Calculated properties

PBEsol ΔSCF on r2SCAN+rVV10 geometries predicts that a surface Mo atom (bonded to H and 10 Mo, and to O of the adsorbate; 0.1 Å above the adsorbate-free surface's top heavy atom) beside reacted MeOH (split into CH3O (on Mo) and H (on Mo)) on bare Mo(110) (coverage 0.89 per nm²) (remark: other products may be lower) has a Mo 3d5/2 binding energy (referenced to the Fermi level, calibrated to one measured line) of 227.90 eV and a Mo 3d5/2 binding energy shift relative to the substrate peak of 0.00 eV.